Calculated properties

low-density non-crystalline InGaZnO4 (mass density 5.24 g/cm³), O atom (bonded to 2 Ga and 1 Zn at 1.84 to 1.89 Å), defect-free quenched configuration #4 | LAK on r²SCAN geometries (remark: such values missed their lab check; a learned potential made the glass) | NQCC C_Q for ¹⁷O: 4.66 MHz